{"formula": "Pd3Cd2In2", "sg": "R-3m", "xc": "r2SCAN", "formation energy [eV/atom]": -0.49}
{"formula": "MnCo2Zn2", "sg": "R-3m, #166", "xc": "r²SCAN+SOC", "spin magnetisation [T]": 1.18}
{"formula": "NaCu2F8", "sg": "C2/m", "xc": "HSE06", "theoretical band gap [eV]": 0.00}
{"formula": "KBeAsO4", "sg": "I-4, #82", "xc": "r2SCAN", "electrons per atom (filled shells, O 2p)": 5.0, "band centre from the valence band top (filled shells, O 2p) [eV]": -1.96}
{"formula": "Sn3Se2I2", "sg": "C2/m, #12", "xc": "r²SCAN+rVV10 shifted to the HSE06 gap", "theoretical onset above band gap [eV]": 0.14, "onset of direct absorption at 10 per μm [eV]": 1.73, "direct absorption at 589 nm [per μm]": 23, "efficiency of an ideal solar cell 0.5 μm thick by direct absorption [%]": 25.8}
{"formula": "ordered ZrPdCuIn0.5Al0.5", "sg": "P-4m2, #115", "xc": "r2SCAN", "formation energy [eV/atom]": -0.58}
{"formula": "Sc5Mg2Rh2Cu", "sg": "P4/mbm, #127", "xc": "r2SCAN", "interband ε2 (3 eV)": 11, "interband ε2 (5 eV)": 9.9}
{"formula": "CaAgF5", "sg": "P-1, #2", "xc": "r²SCAN shifted to the HSE06 gap", "refractive index at 589 nm (at 50° from c)": 1.74, "refractive index at 589 nm (at 50° from a)": 1.88, "refractive index at 589 nm (at 42° from a)": 2.24}
{"formula": "C16H9MnO6", "sg": "P-1", "xc": "r²SCAN+rVV10", "mean Bader basin volume (Mn) [Å³]": 9.0, "mean Bader basin volume (H) [Å³]": 5.4, "mean Bader basin volume (C) [Å³]": 10.0, "mean Bader basin volume (O) [Å³]": 18.0}
{"formula": "Na2CaGe6O14", "sg": "C2", "xc": "r2SCAN", "electron mass (at 6° from the normal to the bc plane) [m_e]": 0.41, "electron mass (across that direction) [m_e]": 0.39}
{"formula": "CaAg2NpS4", "sg": "I-4m2, #119", "xc": "r2SCAN", "site moments (Np) [μB]": 2.97}
{"formula": "NpSn2F8", "sg": "C2/m", "xc": "r²SCAN+rVV10", "sizes of spin moments (with spin-orbit coupling, Np) [μB]": 2.45, "net spin moment (with spin-orbit coupling) [μB per formula unit]": 2.88}
{"formula": "CaSn2P2", "sg": "R-3m, #166", "xc": "r²SCAN+rVV10", "permittivity at 633 nm (ε1)": 16, "permittivity at 633 nm (ε2)": 12}
{"formula": "Ag2CrO2", "sg": "P-3m1", "xc": "r²SCAN+U", "bulk modulus [GPa]": 140}
{"formula": "Hf3ZnN", "sg": "Cmcm, #63", "xc": "r2SCAN", "quadrupole coupling size (N) [MHz]": 0.210, "highest NQR line (N) [MHz]": 0.194}
{"formula": "Mo2IrPt", "sg": "Pmmm", "xc": "r2SCAN", "colour CIELAB (L*)": 84, "colour CIELAB (a*)": -1, "colour CIELAB (b*)": 1, "colour CIELAB (C*)": 1}
{"formula": "MgCoO2", "sg": "P21/m", "xc": "r²SCAN+U", "volume [Å³/atom]": 9.5}
{"formula": "Sc2CBi", "sg": "R-3m", "xc": "r2SCAN", "remark": "metallic, and in good metals electrons carry most of the heat", "bulk over shear modulus": 1.91, "longitudinal sound speed [km/s]": 4.89, "transverse sound speed [km/s]": 2.71, "mean sound speed [km/s]": 3.02, "Debye temperature [K]": 338, "minimum lattice thermal conductivity [W/(m K)]": 0.81}
{"formula": "Pt13Cu3", "sg": "Amm2", "xc": "r2SCAN", "electrons per atom (filled shells, Pt 5d)": 9.0, "band centre from the Fermi level (filled shells, Pt 5d) [eV]": -3.38, "electrons per atom (filled shells, Cu 3d)": 9.7, "band centre from the Fermi level (filled shells, Cu 3d) [eV]": -2.21}
{"formula": "Zr2MnFe3", "sg": "R-3m, #166", "xc": "r2SCAN", "resistivity times mean free path along worst axis [×10⁻¹⁶ Ω m²]": 24.1, "spin polarisation of current [%]": 36}
{"formula": "CaRhAuGa2", "sg": "P4/nmm, #129", "xc": "r2SCAN", "colour CIELAB (L*)": 83, "colour CIELAB (a*)": 0.00, "colour CIELAB (b*)": 3, "colour CIELAB (C*)": 3}
{"formula": "Ba2RhIr3Sn4", "sg": "P-4m2, #115", "xc": "r2SCAN", "states at the Fermi level per eV per atom of its element (Ba 5d)": 0.52, "states at the Fermi level per eV per atom of its element (Rh 4d)": 0.70, "states at the Fermi level per eV per atom of its element (Ir 5d)": 0.65, "states at the Fermi level per eV per atom of its element (Sn 5s)": 0.054, "states at the Fermi level per eV per atom of its element (Sn 5p)": 0.52}
{"formula": "Rb2UCl6", "sg": "P21/c, #14", "xc": "r²SCAN+U", "other spins edge below the valence band top [eV]": 1.62, "other spins edge above the conduction band bottom [eV]": 0.89}
{"formula": "Sr2MgGe2O7", "sg": "P-421m", "xc": "r2SCAN", "gap slope with pressure [meV/GPa]": 40.1, "theoretical gap slope with log volume [eV]": -3.36, "theoretical least direct gap slope with log volume [eV]": -2.85, "hydrostatic bulk modulus [GPa]": 83.9}